DFT results

According to RPBE on r2SCAN geometries, Ru migration by the interstitial mechanism in VN (P-6m2) (remark: not checked against measurements) has a relative energy of the true interstitial configuration, referenced to the most stable configuration with the atom on a host site of 0.72 eV.
According to DFT-r2SCAN, W diffusing interstitially in orthorhombic Mo2C (Pbcn) (lattice constants a < c < b) (remark: not checked against measurements) has a relative energy of the true interstitial configuration, referenced to the most stable configuration with the atom on a host site of 0.30 eV.
According to DFT-r2SCAN, Al diffusing interstitially in hexagonal ZrB2 (P6/mmm) (remark: not checked against measurements) has a relative energy of the true interstitial configuration, referenced to the most stable configuration with the atom on a host site of 3.65 eV.
At the optB86b-vdW on r2SCAN geometries level, Mo diffusing interstitially in hexagonal Ti5Si3 (P6_3/mcm) (remark: not checked against measurements; a lower, disordered structure isn't counted) shows a relative energy of the true interstitial configuration, referenced to the most stable configuration with the atom on a host site of 0.16 eV.
According to PBEsol on r2SCAN geometries, Ag diffusing interstitially in cubic CoSi2 (Fm-3m) (remark: not checked against measurements) has a relative energy of the true interstitial configuration, referenced to the most stable configuration with the atom on a host site of 0.57 eV.